V2S3Se [Pm]
functional: rVV10
remark: without LO-TO splitting
ω_max(Γ): 382 cm^-1